DFT results

compound & theory & remark & out-of-plane migration barrier through the layer, starting at the deepest site [eV] \\
\hline
one Nb atom on free-standing monolayer GaSe with one Se vacancy in the upper face & rev-vdW-DF2 on r2SCAN+rVV10 geometries & not checked against measurements; assumes that the spin changes freely; leaving the opening costs more & 3.70 \\
Mo adatom on free-standing 1L 1H-WS$_2$ with a WS6 nanopore (one W and all six S bonded to it absent) & rev-vdW-DF2 on r2SCAN+rVV10 geometries & not checked against measurements; the empty opening is metastable; assumes that the spin changes freely; leaving the opening costs more & 0.32 \\